With BEEF-vdW on rev-vdW-DF2 geometries, we obtain for an ordered monolayer of the alcohol C12H26O (R-OH → RO* + H*, R = dodecyl, H* on a surface anion) on pristine (010) surface of β-Ga₂O₃ (1-molecule cell, 1.46 molecules/nm²) (remark: not checked against measurements; the uncoated surface has a lower, rebuilt form; includes a rearrangement of the surface) a reaction energy per molecule (from the uncoated surface and the gas, negative if favourable) of -3.13 eV.

Calculations on atomic Br adsorbate on Si-terminated NbSi₂(10-12) with a preadsorbed Si density of 15.6 per nm² (supercell area of 1.53 nm²) with r2SCAN+rVV10//rev-vdW-DF2 (remark: the same calculation in rev-vdW-DF2 missed its lab check on clean surfaces; the surface itself rearranges; the layer rearranges into a lower form than its reference; an adsorbed state may be short-lived; the layer has a lower arrangement that the search missed; the layer is metastable) yield an adsorption energy (negative if bound) of -3.41 eV and a change in adsorption energy from the clean surface (positive if weaker) of -0.04 eV.

Calculations on randomly placed In atoms on Cu sites in Cu [Fm-3m] (5.8 per 100 lattice sites) with r2SCAN on PBEsol geometries yield a rough share of the projected density of states at the Fermi level (on Cu) of 93 % and a rough share of the projected density of states at the Fermi level (on In) of 7 %.

With CCSD(T)//ωB97X-D3(BJ), we obtain for the gas-phase dissociative electron attachment e⁻ + AlCl2(OSiMe3) → AlCl(OSiMe3) + Cl⁻ (remark: not checked against measurements) a thermochemical threshold energy at 0 K of 1.53 eV.

Calculations on an adatom of Ti on free-standing monolayer MoS2 (2H) under 2% biaxial compression with HSE06 (remark: such values missed their lab check) yield a transition level above valence band (+2/+1) of 0.46 eV, a transition level below conduction band (+2/+1) of 2.04 eV and a transition level relative to the vacuum level (+2/+1) of -5.83 eV.

With G0W0@ωB97X-D3(BJ)//ωB97X-D3(BJ), we obtain for gaseous ScOCl (name: chlorooxoscandium) (remark: not checked against measurements) a binding energy of occupied level 1 (counted from the highest, with levels of like energy grouped) of 10.3 eV, a binding energy of occupied level 2 (counted from the highest, with levels of like energy grouped) of 10.8 eV, a binding energy of occupied level 3 (counted from the highest, with levels of like energy grouped) of 10.9 eV, a binding energy of occupied level 4 (counted from the highest, with levels of like energy grouped) of 11.3 eV, a binding energy of occupied level 5 (counted from the highest, with levels of like energy grouped) of 12.0 eV and a binding energy of occupied level 6 (counted from the highest, with levels of like energy grouped) of 23.3 eV.

With HSE06 on r2SCAN geometries, we obtain for P on B's site at the B core of the 90° Shockley partial in BAs [F-43m] (Burgers vector 1/6⟨112⟩, line along ⟨110⟩, glide plane (111), core structure: glide set, with the double-period reconstruction, one defect per 13.5 Å of line) (remark: the same calculation in r2SCAN missed its lab check in Si; includes the potential of a charged line, which depends on the cell) a binding energy to the dislocation (positive if they attract, Fermi level 0.13 eV above the valence band) of 2.44 eV and a binding energy to the dislocation (positive if they attract, Fermi level 0.98 eV above the valence band) of 2.44 eV.

With harmonic transition-state theory on rev-vdW-DF2, we obtain for the reaction Ir(C2H4)2(acac)* → Ir(C2H4)(acac)* + C2H4* on Ir(211) precovered with 1.6 acac per nm² (1.82 nm² cell, acac: acetylacetonate) (remark: this method missed its lab check on clean surfaces' barriers; the layer has a lower arrangement that the search missed; the barrier may be too high, as the path starts above the reactants' lowest state; the layer rearranges into a higher form than its reference, and a lower one may exist; the search may have missed a lower arrangement of the layer; DFT didn't follow the whole path; may be too fast, as any rise to the separated fragments isn't counted) a log10 of the forward rate constant in s⁻¹ (200 °C) of 6.5, a log10 of the forward rate constant in s⁻¹ (300 °C) of 7.5, a log10 of the forward rate constant in s⁻¹ (400 °C) of 8.3 and a log10 of the reaction probability per collision from the gas (300 °C, if the layer doesn't block it) of 0.0.

Calculations on a Co atom (in C11H10Co2O5; bonded to 4 C and Co, and to O of the surface) of the adsorbed product of the step CCTBA → CO* + C11H10Co2O5* (CCTBA dissociates at its Co-C bond) on clean α-Al₂O₃(0001) surface (0.73 nm⁻² coverage) with r2SCAN ΔSCF on r2SCAN+rVV10 geometries (remark: not checked against measurements; the product may have lower forms; less sure for a transition metal in a compound) yield a core-level Co 2p3/2 binding-energy shift (relative to Co bonded to 5 C and Co in gaseous CCTBA) of -1.34 eV, an initial-state part of the Co 2p3/2 shift (relative to Co bonded to 5 C and Co in gaseous CCTBA) of -0.53 eV and a final-state (screening) part of the Co 2p3/2 shift (relative to Co bonded to 5 C and Co in gaseous CCTBA) of -0.81 eV.

Calculations on a bilayer of GaSe-type Ga2SSe (S-Ga-Ga-Se from the bottom) on PtSe2 sliding from AbC AbbA to AbC BccB stacking (stacking written from the bottom layer up, anion sites capitalized, lattice mismatch fully accommodated by strain) with LDA (remark: not checked against measurements) yield a peak interlayer shear stress (out of AbC AbbA stacking) of 581 MPa.

Calculations on NiCl₂ adsorbed on the N(CH₃)₂-precovered (3.5 nm⁻²), Ni/Si-terminated NiSi(111) surface (supercell area of 1.16 nm²) with r2SCAN+rVV10//rev-vdW-DF2 (remark: the same calculation in rev-vdW-DF2 missed its lab check on clean surfaces; the layer rearranges into a higher form than its reference, and a lower one may exist; it may split as it lands) yield an adsorption energy (negative if bound) of -3.25 eV and a change in adsorption energy from the clean surface (positive if weaker) of 0.81 eV.

Calculations on the aqueous cleavage of the Hf-O bond of Hf(OH)3-OAl(OH)2(H2O) (a cluster model of doped or mixed HfO2) by HF2⁻ (3 further explicit waters, etchant at 1 mol/L, a path on which the metal first binds the new group) with ωB97M-V/C-PCM//B3LYP-D4 (remark: this method missed its lab check; the change with temperature is unreliable; the metal has fewer neighbors than in many solids, so may react far more easily than its film; the metal may hold too few waters; ωB97M-V's barriers on metals are below measured ones; forms with a further bridge, which can be much lower, were left out) yield a log10 of the Eyring rate per bond in s⁻¹ (80 °C, 1 mol/L of etchant) of 6.8.

Calculations on Cr on Ga's site in zinc-blende GaAs [F-43m] (charge 0, spin 3/2, about C3v symmetry, nucleus: Ga with 4 As at 2.44 to 2.46 Å, 3.97 Å from the atom with the most spin, mean of 3 alike) with PBEsol on HSE06 geometries (remark: the isotropic part lacks core polarization) yield an isotropic ⁶⁹Ga hyperfine coupling a of 21.5 MHz and an axial ⁶⁹Ga hyperfine coupling b (A∥ = a + 2b) of -0.16 MHz.

With HSE06 (relaxed in HSE06) + transition-state theory with r2SCAN prefactors, we obtain for interstitial H in amorphous In-Ga oxide (In:Ga = 2:1) (180-atom sample no. 4) (remark: a learned potential made the glass; the activation energy is too high, to judge by measurements) a log10 of the diffusivity's Arrhenius prefactor in cm²/s (charge +1, 100 to 400 °C) of -2.4.

With harmonic transition-state theory on optB88-vdW//rev-vdW-DF2, we obtain for Al(CH₃)₃* dissociation into Al(CH₃)₂* and CH₃* on O-precovered Mo(110) (6.2 O/nm²) (supercell area of 1.12 nm²) (remark: the same calculation in rev-vdW-DF2 missed its lab check on clean surfaces' barriers; may be too fast, as any rise to the separated fragments isn't counted) a log10 of the reaction probability per collision from the gas (300 °C, if the layer doesn't block it) of 0.0.

Calculations on hexagonal 2H-MoS₂ (P63/mmc) with S sites 2.08% occupied by Cl (7.7×10²⁰ dopants/cm³) (no SOC, bulk layered, periodic neutral dopants at the undoped r2SCAN+rVV10 lattice constants, m site) with TASK on r2SCAN+rVV10 geometries (remark: not checked against measurements; another form is close in energy, and other methods may prefer it) yield a shift of the valence band edge on doping (aligned at the host's cores) of -0.016 eV, a spectral weight kept by the valence band edge of 98 %, a share of the valence band edge on Cl of 0.2 %, a spin splitting of the valence band edge (minority minus majority) of 0.024 eV, a shift of the conduction band edge on doping (aligned at the host's cores) of -0.014 eV and a spectral weight kept by the conduction band edge of 78 %.

With LAK on r2SCAN geometries, we obtain for a Ga atom (bonded to 4 O; 3.24 Å from the defect) at interstitial H (charge -1; as a hydroxyl; nearest metals Ga at 2.5 Å, In at 2.7 Å, In at 2.8 Å, In at 3.2 Å and Ga at 3.2 Å) in a-In–Ga–Zn–O with cation ratio In:Ga:Zn = 1:4:1 (remark: such values missed their lab check; a learned potential made the glass; metals trap two of the electrons, and in HSE06 such forms are almost never as stable as charge +1) a quadrupole coupling C_Q of ⁷¹Ga of 22.2 MHz.

With RPBE, we obtain for Ti incorporated on an interfacial Al lattice site in a commensurate NiAl(110)/Ru(0001) heterostructure (one solute atom per 0.93 nm², with Ru strained -0.2% and -2.2% to fit a 8:15 surface-cell match at 30° rotation) (remark: the same calculation in r2SCAN missed its lab check; an idealized interface, with no sites tried inside the Ru; the conductor would break within itself first) a Rice-Wang change in the work of separation per solute atom (negative if embrittling) (solute on the NiAl fracture surface) of 0.16 eV.

With r2SCAN molecular dynamics, we obtain for one impact of a neutral 25 eV Ar atom on OCH₃-functionalized α-cristobalite SiO₂(101) at 4.9 nm⁻² (incident along the normal, aimed at a point 0.1 Å from the highest Si atom, on a line that passes 1.24 Å from H 1.9 Å above the top and 1.33 Å from C 0.8 Å above the top, slab at 0 K, at the moment of the greatest force on the projectile) (remark: the total energy wasn't well conserved; one trajectory, not a mean) a kinetic energy of the projectile of 12.45 eV.

Calculations on the reaction SiH2CH3* + H* → SiH2* + CH4(g) (elimination from an adsorbed fragment; the group's CH3 leaves with the other site's H) at neighbouring atoms of two dimers in one row (Ge-SiH2CH3 and Ge-H) on otherwise H-covered Ge(001)-2×1 (2.56 nm² cell) with r2SCAN+rVV10 (remark: not checked against measurements; a lower path may exist; a spin crossing wasn't calculated; a state with two lone dangling bonds may have a lower, spin-polarized form) yield an activation barrier of 2.46 eV.

Calculations on a single tin adatom at an A-type step, with its square microfacet, on Hf(0001) with PBEsol (remark: the same calculation in r2SCAN+rVV10 missed its lab check on barriers) yield a hopping barrier on the upper terrace of 0.152 eV, a hopping barrier along the step's foot of 0.327 eV, a barrier for descending the step by a hop, from its upper edge of 1.023 eV, a Ehrlich-Schwoebel barrier by a hop (descent saddle less terrace saddle) of 0.943 eV, a barrier for descending the step by exchange, from its upper edge of 0.247 eV and a Ehrlich-Schwoebel barrier by exchange (descent saddle less terrace saddle) of 0.167 eV.

Calculations on the Oᵢ-Zr_La associate in hexagonal La₂O₃ (charge +2, spin 1/2, about C1 symmetry, nucleus: O with 1 O at 1.33 Å and 4 La at 2.60 to 2.82 Å, 1.33 Å from the atom with the most spin) with r2SCAN on HSE06 geometries yield a quadrupole coupling eQVzz/h of ¹⁷O of -15.6 MHz and a net spin on the atom (in its Voronoi cell) of 0.306 electrons.

With PBEsol on rescaled r2SCAN geometries, we obtain for an extra Cl atom in amorphous TiSi (in one cell, at the most stable site, with nearby atoms Ti 2.35, Ti 2.39, Ti 2.49, Ti 2.53, Ti 2.67 Å away, without zero-point energy) (remark: not checked against measurements; a most stable site has a host atom moved to another place, and a lower one may have been missed; a learned potential made the glass) a solution energy at the most stable site (per atom, from Cl2 gas) of -0.58 eV.

Calculations on the vapor-phase conversion of HfH₂F₂ and BH₃ into HfH₃F and BH₂F by exchange of ligands with ωB97X-D3(BJ) yield a Hf-H distance (new bond in the first product) of 1.85 Å, a Hf-H Mayer bond order (new bond in the first product) of 0.96, a Hirshfeld charge on the Hf in the first product of 0.81 e, a B-F distance (new bond in the second product) of 1.32 Å, a B-F Mayer bond order (new bond in the second product) of 1.21 and a Hirshfeld charge on the B in the second product of 0.26 e.

Calculations on the third transition state in the aqueous cleavage of the Si-O bond of Si(CH3)F2-OSiH3 (a cluster model of a low-k organosilicate) by HF2⁻ (3 further explicit waters, etchant at 1 mol/L, associative path; at this point: Si-O breaks) with ωB97M-V/SMD//B3LYP-D4 (remark: the vibrations don't confirm a saddle) yield a Si-O Wiberg bond order (bond to the leaving group) of 0.14, an intrinsic atomic orbital charge on the central Si of 1.98 e and an intrinsic atomic orbital charge on the leaving O of -0.92 e.

Calculations on vanadium (V, which isn't a vacancy) on Si's site next to a vacancy of Si in 4H-SiC [P63mc] (4H polytype, charge -2, spin 1/2, on the hexagonal site of Si and the quasi-cubic site of Si, about C1 symmetry, nucleus: C with 3 Si at 1.82 to 1.83 Å, with the most spin) with r2SCAN on HSE06 geometries (remark: the ground state is unsure; in a test radical the isotropic part was over 25% off the all-electron value) yield an isotropic ¹³C hyperfine coupling a of 155 MHz and an axial ¹³C hyperfine coupling b (A∥ = a + 2b) of 54.3 MHz.

With r2SCAN+rVV10, we obtain for wurtzite GaN co-doped with Ca (8.33% of cation sites) and Si (8.33% of cation sites) ((0001) layer biaxially strained by 0%, one quasi-random Ga₄₀Ca₄Si₄N₄₈ structure, one polar domain) (remark: this method missed its lab check) a piezoelectric constant d33,f of a clamped film (along its normal) of 2.32 pm/V.

With DD-r2SCAN, we obtain for a vacancy of O in rhombohedral LaAlO3 [R-3c] (net spin 0 μB at charge +2 and 1 μB at charge +1) a mass-weighted displacement ΔQ between the charge states (+2/+1) of 2.69 amu^½ Å and a largest displacement of an atom between the charge states (+2/+1) of 0.14 Å.

Calculations on an N atom (bonded to 4 Ga at 1.92 to 1.97 Å; 3.2 Å from the defect's centre; 6.1 Å into the GaN from the interface at the N face (000-1) of GaN) at an N vacancy (charge -1; 6.2 Å into the GaN from the interface at the N face (000-1) of GaN) in a stack of epitaxial Al₀.₂₅Ga₀.₇₅N constrained to the in-plane lattice of its GaN(0001) substrate with r2SCAN ΔSCF on HSE06 geometries (remark: atoms' shifts narrowly missed their lab check; one small model of the interface; the alloy is an ordered stand-in) yield a core-level N 1s binding-energy shift (relative to the same atom without the defect) of -0.60 eV.

With r2SCAN+rVV10, we obtain for a neutral Mg atom on Ga's site in clean GaAs (111)B substrate with the (2×2) surface structure (1.66 nm² supercell) a mean length of the Mg atom's bonds to the host (in the second atomic layer) of 2.57 Å, a mean length of the Mg atom's bonds to the host (in the fourth atomic layer) of 2.55 Å and a mean length of the Mg atom's bonds to the host (in the sixth atomic layer) of 2.53 Å.

Calculations on the aqueous [VO₂(C₂H₄O₂)₂(H₂O)₂]⁺ ion (distorted octahedral, singlet, ligand bound by 2 carboxyl O, protonated at carboxyl O ×2; ligand, in any protonation state: acetate) with ωB97M-V/SMD//B3LYP-D4 with no outer waters yield a lowest Wiberg bond order from V to the ligand's carboxyl O of 0.13, a highest Wiberg bond order from V to the ligand's carboxyl O of 0.24, a lowest Wiberg bond order from V to oxo of 1.80, a highest Wiberg bond order from V to oxo of 2.00, a lowest Wiberg bond order from V to water of 0.35 and a highest Wiberg bond order from V to water of 0.36.

Calculations on S migration by the interstitial mechanism in TiSi2 [Cmcm] (on the way S takes a site of Si and pushes that atom out, in the fastest direction, along [001], under 1 bar of S2, as if the solution stayed dilute and no compound formed) with PBEsol + harmonic transition-state theory on rescaled r2SCAN geometries and vibrations (remark: not checked against measurements; an unconverged hop may be higher) yield a log10 of the permeability in atoms/(m s) (100 °C) of -46.8, a log10 of the permeability in atoms/(m s) (400 °C) of -18.2 and a log10 of the permeability in atoms/(m s) (800 °C) of -4.9.